Calculated properties

| Compound | Symmetry | Method | Result |
|---|---|---|---|
| potassium sodium indium arsenide K$_{2}$NaInAs$_{2}$ | Ibam, #72 | r²SCAN+rVV10 | C$_{44}$ 10.3 GPa; C$_{55}$ 22.5 GPa; C$_{66}$ 12.8 GPa |
| Ca2RhCu3Ga4 | P-4m2 | r2SCAN | C$_{11}$ 123 GPa; C$_{12}$ 57.0 GPa; C$_{13}$ 72.7 GPa; C$_{33}$ 141 GPa; C$_{44}$ 49.6 GPa; C$_{66}$ 41.8 GPa |
| Cu$_{5}$Au$_{5}$Al$_{2}$ intermetallic | C2/m, #12 | r2SCAN | C$_{44}$ 58.4 GPa; C$_{55}$ 43.3 GPa; C$_{66}$ 58.0 GPa; C$_{15}$ 0.0 GPa; C$_{25}$ -4.9 GPa; C$_{35}$ 3.7 GPa |
| Ti2Ta3Nb2 | C2/m | r2SCAN | C$_{44}$ 40.0 GPa; C$_{55}$ 48.6 GPa; C$_{66}$ 39.9 GPa; C$_{15}$ 9.2 GPa; C$_{25}$ -1.9 GPa; C$_{35}$ -2.1 GPa |
| Ba2PtAg2 | C2/m | r2SCAN | C$_{46}$ 0.1 GPa |
| NiZn$_{15}$ intermetallic | P-6m2, #187 | r2SCAN | C$_{11}$ 157 GPa; C$_{12}$ 69.6 GPa; C$_{13}$ 80.6 GPa; C$_{33}$ 169 GPa; C$_{44}$ 67.8 GPa |
| Bi$_{2}$La$_{6}$Sb$_{3}$Te | C2/m, #12 | r²SCAN+rVV10 | C$_{46}$ -9.3 GPa |
| Ti$_{2}$PdAl$_{3}$ intermetallic | P6$_{3}$/mmc, #194 | r2SCAN | C$_{11}$ 243 GPa; C$_{12}$ 65.9 GPa; C$_{13}$ 77.6 GPa; C$_{33}$ 265 GPa; C$_{44}$ 88.7 GPa |
| CsBrF4 | Immm | r2SCAN | C$_{11}$ 24.6 GPa; C$_{12}$ 8.6 GPa; C$_{13}$ 11.3 GPa; C$_{22}$ 31.1 GPa; C$_{23}$ 22.0 GPa; C$_{33}$ 48.4 GPa |
| C$_{4}$H$_{8}$Br$_{4}$STe | P-1, #2 | r²SCAN+rVV10 | C$_{45}$ -1.1 GPa; C$_{46}$ -0.6 GPa; C$_{56}$ -0.2 GPa |
| barium oxide Ba$_{3}$O$_{2}$ | I4$_{1}$md, #109 | r²SCAN+rVV10 | C$_{11}$ 36.9 GPa; C$_{12}$ 5.9 GPa; C$_{13}$ 15.2 GPa; C$_{33}$ 31.3 GPa; C$_{44}$ 6.5 GPa; C$_{66}$ 3.1 GPa |
| cobalt chromium titanium oxide CoCr$_{2}$TiO$_{6}$ | R3, #146 | r²SCAN+U | C$_{11}$ 360 GPa; C$_{12}$ 163 GPa; C$_{13}$ 148 GPa; C$_{33}$ 311 GPa; C$_{44}$ 103 GPa; C$_{14}$ -1.1 GPa |
| TaFe$_{4}$ intermetallic | I4/m, #87 | r2SCAN | C$_{11}$ 271 GPa; C$_{12}$ 136 GPa; C$_{13}$ 148 GPa; C$_{33}$ 231 GPa; C$_{44}$ 79.8 GPa; C$_{66}$ 64.1 GPa |
| Sr$_{2}$Ag$_{4}$GaAl$_{3}$ intermetallic | P-4m2, #115 | r2SCAN | C$_{11}$ 99.1 GPa; C$_{12}$ 26.9 GPa; C$_{13}$ 56.3 GPa; C$_{33}$ 80.3 GPa; C$_{44}$ 27.4 GPa; C$_{66}$ 20.0 GPa |
| MgF2 | Imma | r2SCAN | C$_{11}$ 123 GPa; C$_{12}$ 30.2 GPa; C$_{13}$ 32.9 GPa; C$_{22}$ 89.2 GPa; C$_{23}$ 58.4 GPa; C$_{33}$ 55.4 GPa |
| B2 CdSc | - | r2SCAN | C$_{11}$ 94.9 GPa; C$_{12}$ 62.9 GPa; C$_{44}$ 63.4 GPa |
| LiPt7 | Fm-3m | r2SCAN | C$_{11}$ 326 GPa; C$_{12}$ 200 GPa; C$_{44}$ 100 GPa |
| Ba$_{2}$MgPt$_{2}$Sn$_{3}$ intermetallic | Cm, #8 | r2SCAN | C$_{11}$ 69.2 GPa; C$_{12}$ 31.9 GPa; C$_{13}$ 29.6 GPa; C$_{22}$ 115 GPa; C$_{23}$ 56.3 GPa; C$_{33}$ 89.1 GPa |
| vanadium molybdenum sulfide V$_{3}$MoS$_{8}$ | Cm, #8 | r²SCAN+rVV10 | C$_{46}$ -1.1 GPa |
| Sr2IrSn2 | C2/m | r2SCAN | C$_{46}$ 5.9 GPa |
| yttrium rhodium oxide YRhO$_{3}$ | Pnma, #62 | r2SCAN | C$_{11}$ 376 GPa; C$_{12}$ 152 GPa; C$_{13}$ 199 GPa; C$_{22}$ 309 GPa; C$_{23}$ 122 GPa; C$_{33}$ 267 GPa |
| yttrium zinc silicide Y$_{6}$ZnSi$_{2}$ | Immm, #71 | r2SCAN | C$_{44}$ 41.6 GPa; C$_{55}$ 49.4 GPa; C$_{66}$ 47.8 GPa |
| La$_{2}$Rh$_{2}$Ga intermetallic | Immm, #71 | r2SCAN | C$_{11}$ 140 GPa; C$_{12}$ 66.5 GPa; C$_{13}$ 87.3 GPa; C$_{22}$ 144 GPa; C$_{23}$ 57.0 GPa; C$_{33}$ 136 GPa |
| AsPO$_{5}$ | P2$_{1}$2$_{1}$2$_{1}$, #19 | r2SCAN | C$_{11}$ 289 GPa; C$_{12}$ 66.3 GPa; C$_{13}$ 90.3 GPa; C$_{22}$ 128 GPa; C$_{23}$ 101 GPa; C$_{33}$ 207 GPa |